RPA@r²SCAN gives Ru2NiPdP2 (#115) a mixing energy relative to RuPdP and RuNiP in the F-43m structure of 14.58 meV/atom.